First-principles data

Crystal	Functional	Remark	E° vs SHE [V]
the aqueous half-reaction [Fe(NH3)(H2O)5]³⁺ + e⁻ ⇌ [Fe(NH3)(H2O)5]²⁺	r2SCAN-D4/SMD//B3LYP-D4 with no outer waters and a literature proton hydration energy	the same calculation in ωB97M-V/SMD missed its lab check; the method's mean absolute error on like measurements is 0.26 V	1.06